Relaxed structures from a DFT study of Sb substituting for Si at the coincidence interface of C54 TiSi2(001) with Ti-terminated TiN(111)

They can include metastable forms and reference structures, such as a clean host or a free molecule. Learned potentials proposed many of the starting structures, and made any amorphous part.

A periodic cell (N57SbSi83Ti118), relaxed in r2SCAN with the first 59 atoms held:
259
Lattice="11.873 4.1324 0 2.3153 12.3972 0 -0.4881 -0.3071 22.7451" pbc="T T T"
N 1.489 0.721 18.71
N 5.993 2.881 18.668
N 3.136 3.07 18.7
N 7.623 5.269 18.695
N 4.684 5.479 18.718
N 9.222 7.666 18.739
N 3.45 8.088 18.72
N 10.833 10.036 18.676
N 7.937 10.29 18.726
N 2.166 10.709 18.737
N 12.441 12.46 18.709
N 9.554 12.662 18.678
N 6.671 12.865 18.701
N 11.152 15.067 18.676
N 10.489 5.062 18.759
N 1.853 5.725 18.753
N 12.097 7.457 18.769
N 6.315 7.886 18.763
N 5.061 10.464 18.775
Ti 6.109 4.567 19.762
Ti 10.93 11.698 19.77
Ti 0.026 -0.016 19.913
Ti 4.564 2.109 19.883
Ti 1.655 2.391 19.912
Ti 8.968 4.285 19.94
Ti 7.717 6.919 19.888
Ti 4.81 7.104 19.927
Ti 12.232 9.164 19.925
Ti 9.324 9.356 19.869
Ti 3.497 9.743 19.923
Ti 8.077 11.992 19.931
Ti 5.141 12.143 19.874
Ti 12.467 14.15 19.894
Ti 9.672 14.332 19.906
Ti 3.227 4.673 19.955
Ti 10.572 6.721 20.025
Ti 1.941 7.447 19.95
Ti 6.492 9.552 20.028
Si 1.203 1.204 22.134
Si 3.486 2.709 22.093
Si 8.522 5.519 22.101
Si 6.182 6.657 22.086
Si 1.659 9.376 22.079
Si 10.833 9.557 22.088
Si 8.543 10.79 22.101
Si 3.856 11.013 22.117
Si 8.488 13.602 22.071
Si 10.798 15.091 22.109
Si 3.765 5.577 22.229
Si 1.316 6.602 22.236
Ti 6.071 3.892 22.257
Ti 1.279 3.96 22.319
Ti 10.782 3.991 22.339
Ti 3.899 8.213 22.34
Ti 8.494 8.15 22.325
Ti 6.212 12.269 22.303
Ti 10.915 12.4 22.256
Si 10.831 6.714 22.496
Si 6.184 9.599 22.482
Ti 5.425 2.26 1.518
Ti 12.56 14.652 1.528
Si 3.083 3.672 1.621
Si 7.864 3.659 1.586
Si 5.371 5.003 1.602
Ti 7.807 6.382 1.616
Si 3.038 9.108 1.637
Ti 10.187 10.517 1.593
Si 3.068 11.895 1.621
Si 7.85 11.866 1.637
Si 12.613 11.916 1.593
Si 5.353 13.27 1.59
Si 10.118 13.263 1.573
Ti 0.712 2.227 1.713
Si 10.133 5.027 1.687
Ti 3.053 6.387 1.678
Si 5.484 7.768 1.7
Si 10.174 7.774 1.718
Si 7.809 9.115 1.71
Si 12.504 9.123 1.677
Ti 5.396 10.54 1.698
Ti 3.074 2.256 3.742
Si 5.499 3.632 3.73
Si 10.23 11.933 3.719
Si 7.747 13.275 3.705
Si 12.502 13.283 3.734
Ti 10.159 14.654 3.739
Si 0.663 0.832 3.813
Si 10.254 3.635 3.767
Si 0.735 3.651 3.786
Si 3.039 4.99 3.778
Si 7.781 4.971 3.78
Ti 5.449 6.358 3.791
Ti 10.199 6.375 3.825
Si 3.095 7.778 3.786
Si 7.85 7.751 3.803
Si 5.411 9.124 3.799
Si 10.17 9.152 3.772
Ti 3.046 10.521 3.78
Ti 7.814 10.527 3.786
Ti 12.566 10.544 3.761
Si 5.454 11.942 3.784
Si 4.327 1.58 5.831
Ti 8.993 12.598 5.827
Si 1.859 2.888 5.893
Si 6.626 2.943 5.903
Ti 4.269 4.324 5.893
Ti 9.029 4.319 5.936
Si 1.907 5.725 5.876
Si 6.689 5.697 5.942
Si 8.962 7.039 5.943
Si 4.222 7.071 5.896
Ti 6.627 8.431 5.913
Ti 11.376 8.447 5.877
Ti 1.867 8.489 5.889
Si 9.024 9.802 5.874
Si 4.274 9.85 5.902
Si 6.583 11.189 5.883
Si 11.339 11.236 5.859
Ti 4.237 12.58 5.925
Si 11.41 14.007 5.892
Si 13.69 15.345 5.949
Si 11.445 5.695 5.953
Si 11.367 9.876 7.936
Si 9.042 11.181 7.904
Si 4.344 2.882 7.959
Ti 1.901 4.312 7.965
Si 4.276 5.736 8.04
Si 1.834 7.079 7.985
Si 11.342 7.109 8.016
Ti 4.269 8.458 8.01
Si 6.689 9.861 7.998
Ti 6.621 12.608 7.963
Si 9.083 13.938 7.966
Si 1.949 1.555 8.074
Ti 6.64 4.328 8.142
Si 9.073 5.714 8.096
Si 6.58 7.062 8.089
Ti 9 8.455 8.076
Si 1.946 9.843 8.079
Si 4.232 11.177 8.065
Ti 11.393 12.599 8.058
Si 11.33 15.323 8.1
Ti 11.447 4.323 8.164
Si 12.441 9.143 9.917
Si 7.973 11.868 9.874
Ti 5.644 2.24 10.068
Ti 0.541 2.277 10.128
Ti 2.944 6.354 10.101
Ti 5.536 10.545 10.114
Ti 10.2 10.525 10.093
Ti 7.838 6.311 10.169
Si 5.53 7.953 10.211
Si 3.061 8.98 10.198
Ti 12.645 14.781 10.176
Sb 3.029 3.48 10.342
Si 7.885 3.603 10.319
Si 5.324 5.387 10.342
Si 10.144 7.903 10.336
Si 7.864 9.159 10.341
Si 3.373 11.887 10.344
Si 12.509 11.996 10.349
Si 10.227 13.159 10.337
Si 10.191 5.051 10.367
Si 5.936 13.075 10.4
Ti 12.159 9.11 12.398
Ti 8.056 11.943 12.383
Ti -0.089 0.02 12.547
Ti 4.458 2.136 12.538
Ti 8.993 4.333 12.532
Ti 6.19 4.51 12.544
Ti 10.577 6.672 12.503
Ti 4.846 7.098 12.504
Ti 1.978 7.43 12.515
Ti 6.427 9.486 12.517
Ti 3.554 9.857 12.488
Ti 9.696 14.377 12.49
Ti 1.615 2.381 12.615
Ti 3.284 4.823 12.605
Ti 9.334 9.309 12.565
Ti 10.942 11.741 12.555
Ti 5.125 12.129 12.553
Ti 7.721 6.958 12.672
Ti 12.546 14.093 12.669
N 2.982 1.412 13.735
N 0.103 1.658 13.748
N 4.626 3.82 13.709
N 1.722 4.071 13.679
N 6.216 6.2 13.736
N 3.339 6.463 13.746
N 10.721 8.374 13.711
N 4.932 8.809 13.696
N 2.099 9.054 13.724
N 12.344 10.775 13.673
N 9.429 11 13.688
N 6.561 11.199 13.676
N 3.643 11.455 13.748
N 11.034 13.392 13.741
N 8.175 13.596 13.679
N 7.511 3.596 13.758
N 9.104 6 13.761
N 7.828 8.623 13.759
N 12.666 15.78 13.768
Ti 5.974 2.877 14.918
Ti 1.828 5.702 14.924
Ti 12.1 7.464 14.936
Ti 3.446 8.107 14.945
Ti 10.841 10.061 14.909
Ti 7.936 10.274 14.929
Ti 5.061 10.481 14.931
Ti 12.45 12.444 14.95
Ti 9.554 12.659 14.911
Ti 6.67 12.869 14.917
Ti 1.485 0.702 14.96
Ti 3.106 3.095 14.956
Ti 10.476 5.06 14.967
Ti 7.599 5.271 14.966
Ti 4.735 5.491 14.954
Ti 9.221 7.68 14.976
Ti 6.326 7.884 14.971
Ti 2.193 10.706 14.97
Ti 11.168 15.053 14.97
N -0.013 -0.011 16.244
N 4.483 2.142 16.202
N 1.601 2.38 16.229
N 8.99 4.337 16.232
N 6.097 4.543 16.213
N 3.211 4.769 16.216
N 10.607 6.724 16.236
N 7.721 6.944 16.238
N 4.828 7.161 16.231
N 1.956 7.377 16.22
N 12.213 9.118 16.215
N 9.329 9.331 16.218
N 6.443 9.546 16.231
N 3.573 9.766 16.235
N 10.937 11.717 16.201
N 8.05 11.936 16.204
N 5.184 12.149 16.219
N 12.563 14.118 16.23
N 9.669 14.322 16.205
Ti 2.983 1.427 17.491
Ti 0.113 1.661 17.53
Ti 7.489 3.607 17.467
Ti 4.59 3.824 17.472
Ti 1.722 4.047 17.519
Ti 9.103 5.998 17.523
Ti 6.206 6.22 17.49
Ti 3.337 6.425 17.508
Ti 10.724 8.387 17.506
Ti 7.816 8.603 17.527
Ti 4.951 8.83 17.533
Ti 2.056 9.043 17.503
Ti 12.333 10.779 17.474
Ti 9.438 10.982 17.461
Ti 6.56 11.204 17.51
Ti 3.683 11.436 17.501
Ti 11.059 13.391 17.474
Ti 8.184 13.602 17.471
Ti 12.683 15.79 17.521

A periodic cell (N57SbSi83Ti118), relaxed in r2SCAN with the first 59 atoms held:
259
Lattice="11.873 4.1324 0 2.3153 12.3972 0 -0.4881 -0.3071 22.7451" pbc="T T T"
N 1.489 0.721 18.71
N 5.993 2.881 18.668
N 3.136 3.07 18.7
N 7.623 5.269 18.695
N 4.684 5.479 18.718
N 9.222 7.666 18.739
N 3.45 8.088 18.72
N 10.833 10.036 18.676
N 7.937 10.29 18.726
N 2.166 10.709 18.737
N 12.441 12.46 18.709
N 9.554 12.662 18.678
N 6.671 12.865 18.701
N 11.152 15.067 18.676
N 10.489 5.062 18.759
N 1.853 5.725 18.753
N 12.097 7.457 18.769
N 6.315 7.886 18.763
N 5.061 10.464 18.775
Ti 6.109 4.567 19.762
Ti 10.93 11.698 19.77
Ti 0.026 -0.016 19.913
Ti 4.564 2.109 19.883
Ti 1.655 2.391 19.912
Ti 8.968 4.285 19.94
Ti 7.717 6.919 19.888
Ti 4.81 7.104 19.927
Ti 12.232 9.164 19.925
Ti 9.324 9.356 19.869
Ti 3.497 9.743 19.923
Ti 8.077 11.992 19.931
Ti 5.141 12.143 19.874
Ti 12.467 14.15 19.894
Ti 9.672 14.332 19.906
Ti 3.227 4.673 19.955
Ti 10.572 6.721 20.025
Ti 1.941 7.447 19.95
Ti 6.492 9.552 20.028
Si 1.203 1.204 22.134
Si 3.486 2.709 22.093
Si 8.522 5.519 22.101
Si 6.182 6.657 22.086
Si 1.659 9.376 22.079
Si 10.833 9.557 22.088
Si 8.543 10.79 22.101
Si 3.856 11.013 22.117
Si 8.488 13.602 22.071
Si 10.798 15.091 22.109
Si 3.765 5.577 22.229
Si 1.316 6.602 22.236
Ti 6.071 3.892 22.257
Ti 1.279 3.96 22.319
Ti 10.782 3.991 22.339
Ti 3.899 8.213 22.34
Ti 8.494 8.15 22.325
Ti 6.212 12.269 22.303
Ti 10.915 12.4 22.256
Si 10.831 6.714 22.496
Si 6.184 9.599 22.482
Ti 5.423 2.259 1.521
Ti 12.558 14.656 1.528
Si 3.078 3.669 1.621
Si 7.861 3.659 1.587
Si 5.369 5.004 1.6
Ti 7.804 6.384 1.615
Si 3.036 9.11 1.633
Ti 10.183 10.52 1.598
Si 3.066 11.899 1.62
Si 7.846 11.872 1.645
Si 12.608 11.918 1.592
Si 5.351 13.272 1.591
Si 10.115 13.263 1.576
Ti 0.709 2.23 1.715
Si 10.13 5.032 1.687
Ti 3.049 6.389 1.677
Si 5.482 7.77 1.698
Si 10.172 7.777 1.721
Si 7.807 9.118 1.71
Si 12.5 9.125 1.675
Ti 5.393 10.543 1.697
Ti 3.065 2.26 3.745
Si 5.49 3.635 3.729
Si 10.213 11.939 3.732
Si 7.73 13.279 3.722
Si 12.486 13.285 3.729
Ti 10.145 14.659 3.74
Si 0.655 0.836 3.816
Si 10.242 3.64 3.765
Si 0.719 3.655 3.789
Si 3.04 4.993 3.77
Si 7.775 4.975 3.78
Ti 5.441 6.361 3.786
Ti 10.19 6.378 3.83
Si 3.083 7.78 3.781
Si 7.842 7.754 3.803
Si 5.4 9.127 3.794
Si 10.152 9.155 3.782
Ti 3.034 10.525 3.775
Ti 7.802 10.529 3.791
Ti 12.55 10.547 3.755
Si 5.446 11.946 3.787
Si 4.322 1.625 5.859
Si 1.846 2.904 5.887
Si 6.605 2.956 5.907
Ti 4.259 4.327 5.893
Ti 9.02 4.327 5.936
Si 1.887 5.694 5.851
Si 6.68 5.695 5.937
Si 8.949 7.047 5.949
Si 4.212 7.065 5.883
Ti 6.609 8.431 5.908
Ti 1.855 8.498 5.878
Ti 11.363 8.454 5.889
Si 9.013 9.823 5.894
Si 4.26 9.861 5.89
Si 6.574 11.198 5.885
Si 11.328 11.22 5.867
Ti 4.231 12.596 5.93
Ti 8.979 12.61 5.854
Si 11.395 14.018 5.887
Si 13.678 15.356 5.938
Si 11.438 5.705 5.959
Si 1.893 7.039 7.897
Ti 1.897 4.312 7.979
Si 4.279 5.733 8.043
Si 11.312 7.11 8.038
Ti 4.267 8.458 7.982
Si 6.661 9.85 7.993
Si 11.375 9.863 7.978
Si 8.975 11.199 7.952
Ti 6.576 12.626 7.954
Ti 11.32 12.603 8.015
Si 9.028 13.983 7.989
Si 1.941 1.583 8.086
Si 4.221 2.959 8.053
Si 9.044 5.723 8.102
Si 6.568 7.059 8.079
Ti 8.984 8.465 8.083
Si 1.937 9.87 8.051
Si 4.224 11.184 8.055
Si 11.296 15.314 8.107
Ti 6.613 4.329 8.152
Ti 11.424 4.335 8.158
Si 7.768 11.881 9.921
Si 12.503 9.022 9.969
Ti 0.589 2.268 10.125
Ti 5.548 2.286 10.091
Ti 2.943 6.355 10.083
Si 3.238 9.084 10.146
Ti 10.153 10.496 10.101
Ti 5.534 10.578 10.11
Ti 7.755 6.27 10.173
Si 5.524 7.919 10.193
Ti 12.708 14.916 10.174
Si 2.942 3.538 10.306
Si 7.874 3.567 10.328
Si 10.119 7.875 10.334
Si 7.84 9.122 10.346
Si 3.379 11.9 10.349
Si 5.589 13.345 10.295
Si 5.147 5.142 10.355
Si 10.16 5.133 10.362
Sb 12.508 12.096 10.37
Si 9.856 13.058 10.376
Ti 12.163 9.095 12.425
Ti 8.087 11.946 12.413
Ti -0.085 0.025 12.549
Ti 4.444 2.151 12.526
Ti 8.998 4.33 12.526
Ti 6.197 4.514 12.548
Ti 3.298 4.783 12.511
Ti 10.586 6.674 12.514
Ti 4.853 7.078 12.481
Ti 6.428 9.495 12.516
Ti 3.563 9.859 12.487
Ti 5.141 12.141 12.524
Ti 9.688 14.38 12.51
Ti 1.648 2.385 12.558
Ti 2 7.387 12.602
Ti 9.33 9.299 12.57
Ti 10.908 11.734 12.596
Ti 7.732 6.962 12.667
Ti 12.553 14.095 12.674
N 2.983 1.411 13.729
N 0.119 1.662 13.736
N 4.624 3.819 13.703
N 1.73 4.062 13.665
N 6.223 6.201 13.732
N 3.354 6.429 13.739
N 10.72 8.37 13.72
N 4.936 8.802 13.685
N 2.104 9.05 13.723
N 12.34 10.766 13.689
N 9.424 10.988 13.715
N 6.565 11.203 13.67
N 3.656 11.459 13.736
N 11.038 13.394 13.746
N 8.17 13.602 13.685
N 7.512 3.6 13.762
N 9.109 5.998 13.76
N 7.825 8.623 13.763
N 12.672 15.78 13.768
Ti 1.489 0.702 14.949
Ti 5.977 2.873 14.92
Ti 3.105 3.093 14.939
Ti 4.731 5.486 14.94
Ti 1.834 5.691 14.925
Ti 12.102 7.451 14.93
Ti 3.455 8.107 14.947
Ti 10.848 10.055 14.924
Ti 7.932 10.273 14.936
Ti 5.065 10.483 14.926
Ti 9.554 12.665 14.925
Ti 6.672 12.867 14.912
Ti 10.479 5.058 14.966
Ti 7.605 5.269 14.965
Ti 9.221 7.678 14.979
Ti 6.325 7.882 14.965
Ti 2.197 10.699 14.966
Ti 12.453 12.442 14.963
Ti 11.173 15.055 14.969
N -0.008 -0.012 16.24
N 4.483 2.143 16.198
N 1.605 2.378 16.224
N 8.993 4.338 16.233
N 6.097 4.544 16.209
N 3.216 4.763 16.212
N 10.61 6.722 16.235
N 7.721 6.944 16.238
N 4.831 7.156 16.228
N 1.96 7.371 16.221
N 12.217 9.112 16.215
N 9.328 9.328 16.223
N 6.441 9.543 16.232
N 3.576 9.764 16.234
N 10.938 11.716 16.208
N 8.049 11.937 16.207
N 5.184 12.149 16.215
N 12.567 14.118 16.232
N 9.67 14.325 16.208
Ti 2.984 1.426 17.487
Ti 0.115 1.661 17.529
Ti 7.49 3.606 17.468
Ti 4.591 3.824 17.471
Ti 1.723 4.046 17.514
Ti 9.105 5.998 17.523
Ti 6.207 6.22 17.489
Ti 3.339 6.423 17.506
Ti 10.726 8.386 17.508
Ti 7.816 8.601 17.529
Ti 4.951 8.829 17.532
Ti 2.059 9.042 17.505
Ti 12.335 10.778 17.479
Ti 9.437 10.981 17.464
Ti 6.56 11.204 17.511
Ti 3.684 11.434 17.498
Ti 11.061 13.392 17.476
Ti 8.183 13.602 17.473
Ti 12.685 15.79 17.519

A periodic cell (N57SbSi83Ti118), relaxed in r2SCAN with the first 59 atoms held:
259
Lattice="11.873 4.1324 0 2.3153 12.3972 0 -0.4881 -0.3071 22.7451" pbc="T T T"
N 1.489 0.721 18.71
N 5.993 2.881 18.668
N 3.136 3.07 18.7
N 7.623 5.269 18.695
N 4.684 5.479 18.718
N 9.222 7.666 18.739
N 3.45 8.088 18.72
N 10.833 10.036 18.676
N 7.937 10.29 18.726
N 2.166 10.709 18.737
N 12.441 12.46 18.709
N 9.554 12.662 18.678
N 6.671 12.865 18.701
N 11.152 15.067 18.676
N 10.489 5.062 18.759
N 1.853 5.725 18.753
N 12.097 7.457 18.769
N 6.315 7.886 18.763
N 5.061 10.464 18.775
Ti 6.109 4.567 19.762
Ti 10.93 11.698 19.77
Ti 0.026 -0.016 19.913
Ti 4.564 2.109 19.883
Ti 1.655 2.391 19.912
Ti 8.968 4.285 19.94
Ti 7.717 6.919 19.888
Ti 4.81 7.104 19.927
Ti 12.232 9.164 19.925
Ti 9.324 9.356 19.869
Ti 3.497 9.743 19.923
Ti 8.077 11.992 19.931
Ti 5.141 12.143 19.874
Ti 12.467 14.15 19.894
Ti 9.672 14.332 19.906
Ti 3.227 4.673 19.955
Ti 10.572 6.721 20.025
Ti 1.941 7.447 19.95
Ti 6.492 9.552 20.028
Si 1.203 1.204 22.134
Si 3.486 2.709 22.093
Si 8.522 5.519 22.101
Si 6.182 6.657 22.086
Si 1.659 9.376 22.079
Si 10.833 9.557 22.088
Si 8.543 10.79 22.101
Si 3.856 11.013 22.117
Si 8.488 13.602 22.071
Si 10.798 15.091 22.109
Si 3.765 5.577 22.229
Si 1.316 6.602 22.236
Ti 6.071 3.892 22.257
Ti 1.279 3.96 22.319
Ti 10.782 3.991 22.339
Ti 3.899 8.213 22.34
Ti 8.494 8.15 22.325
Ti 6.212 12.269 22.303
Ti 10.915 12.4 22.256
Si 10.831 6.714 22.496
Si 6.184 9.599 22.482
Ti 5.416 2.25 1.521
Ti 12.551 14.644 1.529
Si 7.854 3.649 1.589
Si 3.073 3.661 1.626
Si 5.361 4.993 1.601
Ti 7.798 6.373 1.614
Si 3.028 9.095 1.633
Ti 10.176 10.511 1.595
Si 3.058 11.888 1.617
Si 7.841 11.863 1.644
Si 12.601 11.907 1.596
Si 5.346 13.263 1.59
Si 10.108 13.253 1.575
Ti 0.703 2.22 1.713
Si 10.124 5.019 1.684
Ti 3.042 6.377 1.679
Si 5.474 7.753 1.696
Si 10.166 7.767 1.718
Si 7.801 9.107 1.708
Si 12.495 9.117 1.677
Ti 5.386 10.532 1.696
Ti 3.053 2.245 3.749
Si 5.478 3.623 3.734
Si 10.205 11.925 3.729
Si 7.716 13.268 3.72
Si 12.478 13.271 3.734
Ti 10.134 14.644 3.742
Si 0.641 0.82 3.805
Si 0.709 3.642 3.786
Si 10.231 3.625 3.765
Si 3.021 4.981 3.783
Si 7.76 4.962 3.778
Ti 5.426 6.348 3.789
Ti 10.175 6.367 3.821
Si 7.83 7.741 3.8
Si 3.071 7.765 3.787
Si 5.4 9.11 3.785
Si 10.142 9.145 3.775
Ti 3.022 10.51 3.768
Ti 7.792 10.517 3.788
Ti 12.542 10.534 3.765
Si 5.434 11.931 3.787
Ti 8.96 12.586 5.845
Si 4.307 1.601 5.867
Si 1.832 2.892 5.891
Si 6.593 2.928 5.907
Ti 4.244 4.305 5.904
Ti 9.007 4.309 5.931
Si 1.878 5.702 5.884
Si 6.66 5.678 5.939
Si 11.418 5.693 5.935
Si 4.192 7.043 5.897
Si 8.933 7.03 5.94
Ti 6.599 8.412 5.906
Ti 11.346 8.44 5.878
Ti 1.836 8.464 5.891
Si 4.236 9.794 5.862
Si 8.999 9.8 5.885
Si 6.561 11.176 5.885
Si 11.308 11.214 5.871
Ti 4.209 12.577 5.917
Si 11.377 13.986 5.896
Si 13.665 15.314 5.938
Si 4.287 11.091 7.941
Si 8.99 11.176 7.94
Ti 1.879 4.286 7.988
Si 4.242 5.717 8.048
Si 1.79 7.05 7.988
Si 11.296 7.088 8.013
Ti 4.221 8.438 8.009
Si 6.674 9.824 7.992
Si 11.334 9.847 7.96
Ti 6.567 12.598 7.971
Si 9.013 13.928 7.986
Si 1.932 1.585 8.071
Si 4.208 2.928 8.071
Ti 6.589 4.307 8.145
Ti 11.379 4.318 8.099
Si 9.017 5.709 8.095
Si 6.533 7.04 8.075
Ti 8.965 8.441 8.079
Si 1.909 9.811 8.089
Ti 11.348 12.581 8.066
Si 11.28 15.307 8.082
Si 12.447 9.072 9.935
Si 7.886 11.924 9.909
Ti 0.545 2.306 10.123
Ti 5.592 2.282 10.091
Ti 2.867 6.253 10.091
Ti 10.16 10.504 10.101
Ti 5.553 10.554 10.095
Ti 7.726 6.257 10.169
Si 5.508 7.912 10.187
Ti 12.508 14.716 10.17
Si 2.93 3.482 10.327
Si 7.852 3.587 10.326
Si 10.13 5.065 10.339
Si 10.094 7.877 10.341
Si 3.049 8.818 10.272
Sb 3.224 11.842 10.331
Si 12.475 11.938 10.334
Si 10.14 13.131 10.332
Si 5.124 5.134 10.353
Si 7.841 9.097 10.356
Si 5.774 13.279 10.358
Ti 12.178 9.119 12.402
Ti 8.088 11.95 12.398
Ti 4.456 2.151 12.528
Ti 8.988 4.332 12.534
Ti 6.198 4.515 12.542
Ti 3.296 4.784 12.514
Ti 10.586 6.675 12.507
Ti 4.848 7.086 12.476
Ti 1.988 7.426 12.507
Ti 6.436 9.498 12.516
Ti 3.566 9.836 12.522
Ti 10.952 11.748 12.545
Ti 9.703 14.381 12.492
Ti -0.098 0.036 12.648
Ti 1.648 2.388 12.571
Ti 9.341 9.312 12.571
Ti 5.154 12.137 12.559
Ti 7.737 6.968 12.661
Ti 12.561 14.101 12.692
N 2.99 1.417 13.736
N 4.628 3.823 13.701
N 1.732 4.066 13.662
N 6.225 6.207 13.723
N 3.343 6.441 13.715
N 10.73 8.377 13.708
N 4.943 8.804 13.691
N 2.107 9.046 13.735
N 12.35 10.779 13.674
N 9.442 11.002 13.693
N 6.573 11.204 13.677
N 11.044 13.396 13.745
N 8.179 13.602 13.678
N 0.119 1.679 13.758
N 7.513 3.597 13.761
N 9.109 6.003 13.761
N 7.832 8.628 13.76
N 3.658 11.458 13.759
N 12.659 15.78 13.792
Ti 5.981 2.876 14.917
Ti 3.109 3.098 14.943
Ti 4.735 5.49 14.933
Ti 1.84 5.701 14.905
Ti 12.103 7.462 14.932
Ti 3.455 8.103 14.941
Ti 10.848 10.062 14.909
Ti 7.94 10.278 14.931
Ti 5.065 10.486 14.937
Ti 9.56 12.665 14.913
Ti 6.679 12.872 14.916
Ti 1.495 0.71 14.968
Ti 10.474 5.066 14.983
Ti 7.602 5.273 14.962
Ti 9.224 7.683 14.974
Ti 6.33 7.884 14.964
Ti 2.201 10.703 14.989
Ti 12.459 12.441 14.952
Ti 11.173 15.057 14.979
N -0.009 -0.008 16.25
N 4.485 2.146 16.199
N 1.607 2.385 16.228
N 8.989 4.34 16.237
N 6.096 4.546 16.207
N 3.216 4.769 16.206
N 10.611 6.729 16.239
N 7.723 6.946 16.236
N 4.833 7.157 16.225
N 1.961 7.371 16.216
N 12.22 9.121 16.209
N 9.333 9.333 16.218
N 6.448 9.545 16.231
N 3.579 9.76 16.239
N 10.941 11.718 16.201
N 8.055 11.938 16.205
N 5.189 12.151 16.222
N 12.566 14.116 16.236
N 9.669 14.324 16.207
Ti 2.985 1.428 17.49
Ti 0.115 1.663 17.532
Ti 7.489 3.607 17.467
Ti 4.592 3.826 17.469
Ti 1.725 4.048 17.514
Ti 9.104 6 17.523
Ti 6.207 6.221 17.488
Ti 3.339 6.424 17.503
Ti 10.727 8.389 17.507
Ti 7.818 8.603 17.527
Ti 4.952 8.829 17.532
Ti 2.059 9.041 17.504
Ti 12.335 10.779 17.474
Ti 9.439 10.983 17.462
Ti 6.563 11.205 17.512
Ti 3.685 11.435 17.504
Ti 11.06 13.391 17.475
Ti 8.184 13.603 17.472
Ti 12.684 15.791 17.526
